ordered PbS0.2Se0.4Te0.4 (R3m) (biaxially strained by +1.2% in the (0001) plane) was studied in DFT-PBEsol, where its lattice strain perpendicular to the (0001) planes equals -1.328 %.